{"formula": "ordered Zr₀.₂₅Ti₁.₇₅C", "sg": "Pm, monoclinic", "case": "neutral carbon vacancy (site 3 of 3), supercell of 36 atoms", "xc": "r²SCAN", "mean outward relaxation of the nearest neighbours around the defect [Å]": 0.038, "maximum displacement of a host atom from its unrelaxed position [Å]": 0.110}
{"formula": "Cu₅SnAs", "sg": "P4/mmm, tetragonal", "case": "neutral arsenic vacancy, supercell of 28 atoms", "xc": "r²SCAN", "mean outward relaxation of the nearest neighbours around the defect [Å]": -0.184, "maximum displacement of a host atom from its unrelaxed position [Å]": 0.185}
{"formula": "In₂AlP₃", "sg": "Pm, monoclinic", "case": "neutral phosphorus vacancy (site 6 of 6), supercell of 24 atoms", "xc": "r²SCAN", "mean outward relaxation of the nearest neighbours around the defect [Å]": -0.056, "maximum displacement of a host atom from its unrelaxed position [Å]": 0.518}
{"formula": "ordered Mg₀.₅Zn₀.₅S₀.₈₇₅Se₀.₁₂₅", "sg": "P3m1, trigonal", "case": "neutral zinc vacancy (site 3 of 4), supercell of 48 atoms", "xc": "r²SCAN", "mean outward relaxation of the nearest neighbours around the defect [Å]": 0.124, "maximum displacement of a host atom from its unrelaxed position [Å]": 0.179}
{"formula": "GaAlBN₃", "sg": "P2₁, monoclinic", "case": "neutral aluminum vacancy, supercell of 36 atoms", "xc": "r²SCAN", "mean outward relaxation of the nearest neighbours around the defect [Å]": 0.181, "maximum displacement of a host atom from its unrelaxed position [Å]": 0.216}
{"formula": "Ca2LaN2", "sg": "R-3m", "case": "neutral La vacancy, 35-atom cell", "xc": "r²SCAN+D3(BJ)", "mean outward relaxation of the nearest neighbours around the defect [Å]": 0.318, "maximum displacement of a host atom from its unrelaxed position [Å]": 0.321}
{"formula": "ordered Na₀.₅Li₀.₅HS", "sg": "C2, monoclinic", "case": "neutral sulfur vacancy, supercell of 24 atoms", "xc": "HSE", "mean outward relaxation of the nearest neighbours around the defect [Å]": -1.506, "maximum displacement of a host atom from its unrelaxed position [Å]": 1.603}
{"formula": "ordered InAs₀.₄Sb₀.₆", "sg": "Cm, monoclinic", "case": "neutral indium on the antimony site (site 1 of 2), supercell of 30 atoms", "xc": "r²SCAN", "mean outward relaxation of the nearest neighbours around the defect [Å]": -0.038, "maximum displacement of a host atom from its unrelaxed position [Å]": 0.098}
{"formula": "MoPd₅", "sg": "Cmmm, orthorhombic", "case": "neutral palladium on the molybdenum site, supercell of 36 atoms", "xc": "r²SCAN", "mean outward relaxation of the nearest neighbours around the defect [Å]": 0.045, "maximum displacement of a host atom from its unrelaxed position [Å]": 0.055}
{"formula": "Mn₂Cr₃AlS₈", "sg": "R3̄m, rhombohedral", "case": "neutral manganese on the chromium site, supercell of 28 atoms", "xc": "r²SCAN", "mean outward relaxation of the nearest neighbours around the defect [Å]": 0.030, "maximum displacement of a host atom from its unrelaxed position [Å]": 0.076}
{"formula": "Pt₄Pd₃Ni", "sg": "C2/m, monoclinic", "case": "neutral platinum vacancy (next to 3 Ni, 5 Pd and 4 Pt), supercell of 32 atoms", "xc": "r²SCAN", "mean outward relaxation of the nearest neighbours around the defect [Å]": -0.046, "maximum displacement of a host atom from its unrelaxed position [Å]": 0.149}
{"formula": "LaAu₇Zn₅", "sg": "C2, monoclinic", "case": "neutral gold vacancy (next to 9 Au, 1 La and 4 Zn), supercell of 26 atoms", "xc": "r²SCAN", "mean outward relaxation of the nearest neighbours around the defect [Å]": -0.029, "maximum displacement of a host atom from its unrelaxed position [Å]": 0.141}
{"formula": "CaCoPdGe₂", "sg": "I4̄m2, tetragonal", "case": "neutral palladium on the cobalt site, supercell of 25 atoms", "xc": "r²SCAN", "mean outward relaxation of the nearest neighbours around the defect [Å]": 0.144, "maximum displacement of a host atom from its unrelaxed position [Å]": 0.149}
{"formula": "MgZr₂Sn", "sg": "I4/mmm, tetragonal", "case": "neutral magnesium on the zirconium site, supercell of 36 atoms", "xc": "r²SCAN", "mean outward relaxation of the nearest neighbours around the defect [Å]": -0.005, "maximum displacement of a host atom from its unrelaxed position [Å]": 0.041}
{"formula": "Na16Ba6N", "sg": "Im-3m", "case": "neutral Na vacancy (6-fold site), 46-atom cell", "xc": "r²SCAN", "mean outward relaxation of the nearest neighbours around the defect [Å]": -0.157, "maximum displacement of a host atom from its unrelaxed position [Å]": 0.165}
{"formula": "Zr₃IrN", "sg": "Cmcm, orthorhombic", "case": "neutral zirconium on the iridium site, supercell of 30 atoms", "xc": "r²SCAN", "mean outward relaxation of the nearest neighbours around the defect [Å]": 0.059, "maximum displacement of a host atom from its unrelaxed position [Å]": 0.090}